Within r2SCAN molecular dynamics, one impact of a neutral 25 eV He atom on bare W(100) (incident along the normal, on a line that passes 0.42 Å from W at the top and 1.76 Å from W 1.5 Å below the top, slab at 0 K) (remark: one trajectory, not a mean) is found to have a maximum depth d_max of He below the topmost host atom (negative above it) of -0.87 angstrom, a nearest approach of the impinging particle to any tungsten atom of 1.02 angstrom and a highest recoil energy among the slab's tungsten atoms of 1.51 eV.